According to r²SCAN+rVV10 with HSE06 band edges, P6₃mc ZnO (0001)A with a P-62m Pd₂Si (0001) overlayer (remark: this method failed a lab check: a barrier's change between two metals on one substrate) has a Schottky barrier to the conduction band of 0.362 eV and a Schottky barrier to the valence band of 2.16 eV.